Computed values

MgHfZr₂N₄ [P4₂/mmc], interstitial H atom by r²SCAN -> H–host binding energy for a single guest atom -1.69 eV, effective volume of one added hydrogen atom 3.1 Å3, change in total magnetic moment of the cell on adding one H atom 0.00 μB
CoMoN₂(101̄4) slab [P6₃/mmc] by r²SCAN (remark: perhaps lowered by a distortion) -> surface energy γ 2.53 J/m2